crystal; symmetry; case; functional; remark; result
CsK₂CoO₂; I4/mmm; point defect V_{O}⁰, 30 atoms per supercell; PBE0-1/3; -; "theoretical gap between filled and empty levels 1.803 eV; net spin moment of the cell 10 μB; largest spin moment on one atom 1.923 μB"
Sc₄TiN₄; I4/m; (100) surface plane, 3.5 Å thick layer; DFT-HSE06; -; density of states within about 0.2 eV of the Fermi level 0.159 states/eV per atom
Pb₃Cd₃S₅Se; P1; point defect V_{S}⁰ (site 1 of 5), 24-site supercell, all Δμ = 0 relative to the elemental phases; DFT-r2SCAN; -; defect formation energy 2.77 eV
Rb₄Hg₂O; C2/m; (010) surface plane, 4.2 Å thick layer; DFT-PBEsol; -; work function 2.10 eV
Au5Sn; R32; Y substituting for Au (next to 10 Au and 2 Sn), 1 in 20; MACE-MPA-0 (machine-learned potential); -; substitution energy -2.43 eV
Rb₃NiO₂; P4₁2₁2; point defect V_{Rb}⁰ (4-fold site), 24-site supercell, all Δμ = 0 relative to the elemental phases; DFT-PBEsol; -; defect formation energy 0.33 eV
ScFe₄P₂; P4₂/mnm; (001) surface plane, 8.8 Å thick layer; DFT-r2SCAN; doubtful: it includes the strain energy of another functional's geometry; surface energy 1.92 J/m2
VNiSi; Pnma; (100) surface, 11.8 Å film; DFT-PBEsol; doubtful: the cells may be in different spin or electronic states, so their differences needn't come from the stated change; surface energy 3.28 J/m2